Calculated properties

At the DFT (PBEsol) level, barium fluorotitanate in No. 166 (+2.4% strain applied along the [11-20] axis) shows an E(ε) − E(0) of 1.656 meV per atom and a tension-positive uniaxial stress of 1.510 GPa. At the DFT (r2SCAN) level, Zn6SeSTe4 in I222 (-2.4% biaxial strain in the (010) plane) (remark: without LO-TO splitting) shows a top zone-centre optical mode of 276 cm⁻¹. At the DFT (PBEsol) level, Ni3CoTa2 in No. 166 shows an electronic DOS in a window of about ±0.4 eV centered on the Fermi energy of 1.188 states/eV per atom, a G_VRH of 118.4 GPa, a Young's modulus E in the Hill approximation of 307.9 GPa, a highest zone-center phonon frequency of the computed cell of 409.1 cm⁻¹, a VRH Poisson's ratio of 0.300 and a speed of sound (longitudinal, polycrystalline) of 5.580 km/s. At the optB88-vdW level, Sr2TeBr2 in No. 164 shows a mean atomic volume of 36 Å³/atom. At the DFT (PBEsol) level, PtNb2Ta2 in No. 8 shows an enthalpy of formation of -0.2 eV/atom. According to DFT (PBEsol), In2S2Se in No. 109 has a mean atomic volume of 30 Å³/atom. At the DFT (PBEsol) level, La2Br4ICl in Amm2 (at 1 GPa) shows an ε(0) of 10. According to DFT (r2SCAN), In2K3I5 in No. 139 has a lowest optical-branch frequency at the BZ center (negative for an imaginary mode) of 12.49 cm⁻¹, a mean electronic dielectric constant ε_∞ of 4.173 and an isotropically averaged refractive index n(λ → ∞) of 2.043.